Computed values

- Ca₂RhZn₃ (#166): r2SCAN elastic stiffness constant C11 111 GPa, elastic stiffness constant C12 49.7 GPa, elastic stiffness constant C13 52.8 GPa, elastic stiffness constant C33 137 GPa, elastic stiffness constant C44 37.1 GPa, elastic stiffness constant C14 9.5 GPa
- HfCu2Zn (P63/mmc): r2SCAN elastic stiffness constant C11 229 GPa, elastic stiffness constant C12 112 GPa, elastic stiffness constant C13 84.9 GPa, elastic stiffness constant C33 264 GPa, elastic stiffness constant C44 54.8 GPa
- MgRh3Sn2 (Cmmm): r2SCAN elastic stiffness constant C11 233 GPa, elastic stiffness constant C12 112 GPa, elastic stiffness constant C13 137 GPa, elastic stiffness constant C22 237 GPa, elastic stiffness constant C23 140 GPa, elastic stiffness constant C33 219 GPa
- Cu₂ZnSnSeS₃ (#1): r2SCAN elastic stiffness constant C24 0.1 GPa, elastic stiffness constant C25 0.2 GPa, elastic stiffness constant C26 0.0 GPa, elastic stiffness constant C34 0.0 GPa, elastic stiffness constant C35 -0.9 GPa, elastic stiffness constant C36 0.3 GPa
- Ta₂CrPt₉ (#123): r2SCAN elastic stiffness constant C11 367 GPa, elastic stiffness constant C12 202 GPa, elastic stiffness constant C13 200 GPa, elastic stiffness constant C33 355 GPa, elastic stiffness constant C44 131 GPa, elastic stiffness constant C66 138 GPa
- ScPt₇P₂ (#139): r2SCAN elastic stiffness constant C11 300 GPa, elastic stiffness constant C12 205 GPa, elastic stiffness constant C13 179 GPa, elastic stiffness constant C33 267 GPa, elastic stiffness constant C44 58.7 GPa, elastic stiffness constant C66 120 GPa
- MnCu4Al (Cmmm): r2SCAN elastic stiffness constant C11 278 GPa, elastic stiffness constant C12 114 GPa, elastic stiffness constant C13 26.3 GPa, elastic stiffness constant C22 193 GPa, elastic stiffness constant C23 117 GPa, elastic stiffness constant C33 279 GPa
- C₁₄H₁₀CdN₆S₂ (#2): r2SCAN+rVV10 elastic stiffness constant C24 -0.2 GPa, elastic stiffness constant C25 -2.2 GPa, elastic stiffness constant C26 -1.0 GPa, elastic stiffness constant C34 -0.8 GPa, elastic stiffness constant C35 -0.3 GPa, elastic stiffness constant C36 -2.9 GPa
- SmHP4O12 (P-1): r2SCAN elastic stiffness constant C11 105 GPa, elastic stiffness constant C12 -4.9 GPa, elastic stiffness constant C13 26.6 GPa, elastic stiffness constant C22 76.2 GPa, elastic stiffness constant C23 12.3 GPa, elastic stiffness constant C33 103 GPa
- Ba₂SrMg₃ (#123): r2SCAN elastic stiffness constant C11 24.8 GPa, elastic stiffness constant C12 14.6 GPa, elastic stiffness constant C13 14.0 GPa, elastic stiffness constant C33 26.1 GPa, elastic stiffness constant C44 18.2 GPa, elastic stiffness constant C66 20.0 GPa
- La₂RhAg (#11): r2SCAN elastic stiffness constant C11 59.8 GPa, elastic stiffness constant C12 56.2 GPa, elastic stiffness constant C13 38.4 GPa, elastic stiffness constant C22 69.7 GPa, elastic stiffness constant C23 56.0 GPa, elastic stiffness constant C33 68.9 GPa
- La₄IrAsS₂ (#10): r2SCAN+rVV10 elastic stiffness constant C46 1.3 GPa